DFT results

r²SCAN gives intermetallic Mg4Au2Ag3 (space group P-3m1, No. 164) a lattice parameter a of 4.608 Å and a c lattice constant of 8.679 Å.
r²SCAN predicts that substitutional Nb on the Mo site in Ba2MoCrO6 (barium molybdenum chromium oxide) (space group Fm-3m, No. 225) (on 1 of 4 sublattice sites) (remark: doubtful) has a lattice parameter a of 8.006 Å, a mean dopant–neighbour distance over the 6 closest atoms of 2.000 Å and a relative change in mean atomic volume of 0.585 %.
r²SCAN gives KIrS2 (potassium iridium sulfide) (space group R-3m, No. 166) a lattice parameter a of 3.707 Å and a c lattice constant of 20.12 Å.
r²SCAN predicts that CaPd4Ga6 (space group P-6m2) has a lattice parameter a of 7.367 Å and a c lattice constant of 3.980 Å.
r²SCAN predicts that intermetallic TiNb2Sn (space group F-43m, No. 216) has a lattice parameter a of 6.633 Å, a density of 8.021 g/cc, an average nearest-neighbor distance of 2.872 Å and a minimum nearest-neighbour distance of 2.872 Å.
r²SCAN predicts that Rh substituting for Ir (next to 8 Ir and 4 Ni) in Ir3Ni4 (space group I4/mmm) (1 in 15) has a lattice parameter a of 2.667 Å, a c lattice constant of 23.88 Å, a mean dopant–neighbour distance over the 12 closest atoms of 2.640 Å and a relative change in mean atomic volume of -0.138 %.
HSE06 gives substitutional In on the Ta site in LaTaO4 (lanthanum tantalum oxide) (space group Cmc21, No. 36) (on 1 of 4 sublattice sites) a lattice parameter a of 3.940 Å, a length of lattice vector b of 14.56 Å, a c lattice constant of 5.796 Å, a mean dopant–neighbour distance over the 6 closest atoms of 2.146 Å and a relative change in mean atomic volume of 1.162 %.
PBEsol predicts that a two-dimensional (2D) nanosheet of Nb3ReSe8 (niobium rhenium selenide) has a lattice parameter a of 3.362 Å, a length of lattice vector b of 11.65 Å and a height difference Δz between the highest and lowest atoms of 3.375 Å.
r²SCAN predicts that Si substituting for As in AlAs (space group P42/mnm) (1 in 16) has a lattice parameter a of 6.877 Å, a c lattice constant of 4.053 Å, a mean dopant–neighbour distance over the 4 closest atoms of 2.436 Å and a relative change in mean atomic volume of 0.055 %.
r²SCAN gives substitutional Zr on the Sr site in Sr4YSe5 (strontium yttrium selenide) (space group I4/m, No. 87) (on 1 of 16 sublattice sites) a lattice parameter a of 9.645 Å, a c lattice constant of 6.113 Å, a mean dopant–neighbour distance over the 6 closest atoms of 2.941 Å and a relative change in mean atomic volume of -1.965 %.
PBEsol predicts that Co2Pt3Ni2 (space group R3m) has a lattice parameter a of 2.645 Å and a c lattice constant of 44.24 Å.
r²SCAN predicts that Hg substituting for In (next to 3 As and 1 P) in In4GaP2As3 (space group C2) (1 in 12) has a lattice parameter a of 13.22 Å, a length of lattice vector b of 5.912 Å, a c lattice constant of 9.398 Å, a mean dopant–neighbour distance over the 4 closest atoms of 2.612 Å and a relative change in mean atomic volume of -0.151 %.